Simulation summary

1. Hf₃Rh₂Cu in P4/mmm: DFT-PBEsol E_form -0.60 eV/atom